Simulation summary

AM05 predicts that Nb4CN3 in Cmmm has a D(E) averaged from about 0.2 eV below to about 0.2 eV above EF of 0.400 states/eV per atom.

PBEsol predicts that HgSiBi2 in P3m1 has a D(E) averaged from about 0.2 eV below to about 0.2 eV above EF of 0.516 states/eV per atom and a Fermi velocity averaged over the Fermi surface of 4.606 10⁵ m/s.

r2SCAN gives FeSi-type RhSn (under uniaxial strain of +1% in the [110] direction) (remark: doubtful) a D(E) averaged from about 0.2 eV below to about 0.2 eV above EF of 0.231 states/eV per atom.

PBEsol gives Rh2P in Fm-3m a D(E) averaged from about 0.2 eV below to about 0.2 eV above EF of 0.310 states/eV per atom and a Fermi velocity averaged over the Fermi surface of 8.757 10⁵ m/s.

r2SCAN gives Cu2CoSnSe4 in I-42m a D(E) averaged from about 0.2 eV below to about 0.2 eV above EF of 0.161 states/eV per atom, a spin polarization near the Fermi level of 2.01 % and a largest local magnetic moment (spin contribution) of 2.204 μ_B.

PBEsol gives BaYCuCoO5 in P4mm (+3% uniaxial deformation along [100], cell otherwise fixed) (remark: doubtful: a control may not isolate what it is meant to, or may not be quite as described) a D(E) averaged from about 0.2 eV below to about 0.2 eV above EF of 0.454 states/eV per atom, a spin polarization near the Fermi level of -36.54 %, a largest local magnetic moment (spin contribution) of 0.315 μ_B, a strain-induced change in total energy of 12.01 meV/atom and a uniaxial stress (+ tensile, − compressive) of 7.883 GPa.

WC gives Ti2TaVSi4 in Pmmm (+1.5% uniaxial deformation along [010], cell otherwise fixed) a D(E) averaged from about 0.2 eV below to about 0.2 eV above EF of 0.536 states/eV per atom.

revPBE gives MnMoGe2 in P21 a D(E) averaged from about 0.2 eV below to about 0.2 eV above EF of 0.563 states/eV per atom, a spin polarization near the Fermi level of 1.01 % and a largest local magnetic moment (spin contribution) of 2.655 μ_B.

TPSS gives HfNbTi2Si4 in Pmm2 (pressurized to 3 GPa) a D(E) averaged from about 0.2 eV below to about 0.2 eV above EF of 0.564 states/eV per atom.

r2SCAN predicts that Co2ZrSi2 in I4/mmm (-3% biaxial strain in the (110) plane, other dimensions held) has a D(E) averaged from about 0.2 eV below to about 0.2 eV above EF of 0.416 states/eV per atom, a strain-induced change in total energy of 40.31 meV/atom and an average in-plane stress (tensile positive) of -17.42 GPa.

LDA (VWN) predicts that HfN in Fm-3m (in the TiN lattice) has a D(E) averaged from about 0.2 eV below to about 0.2 eV above EF of 0.245 states/eV per atom and a Fermi velocity averaged over the Fermi surface of 12.87 10⁵ m/s.

PBE gives LiTiAg2 in Fm-3m (on the lattice of LiTiPt2) a D(E) averaged from about 0.2 eV below to about 0.2 eV above EF of 0.871 states/eV per atom and a Fermi velocity averaged over the Fermi surface of 3.158 10⁵ m/s.

r2SCAN gives NiAl in P-6m2 (in the AgAl lattice) a D(E) averaged from about 0.2 eV below to about 0.2 eV above EF of 0.623 states/eV per atom, a Fermi velocity averaged over the Fermi surface of 4.419 10⁵ m/s and a largest local magnetic moment (spin contribution) of 0.000 μ_B.

revPBE gives In2Ga2PSb3 in R3m (remark: doubtful) a D(E) averaged from about 0.2 eV below to about 0.2 eV above EF of 0.030 states/eV per atom.

PBE+D3 gives In2GaSeS3 in P3m1 (pressurized to 6 GPa) a D(E) averaged from about 0.2 eV below to about 0.2 eV above EF of 0.450 states/eV per atom.

PBEsol gives SrCd2Si2 in P-3m1 a D(E) averaged from about 0.2 eV below to about 0.2 eV above EF of 0.609 states/eV per atom, a ħω_p (directional average) of 4.437 eV, a ρ0λ averaged over transport directions of 14.51 10⁻¹⁶ Ω m² and a product of resistivity and electron mean free path in the ab plane of 13.85 10⁻¹⁶ Ω m².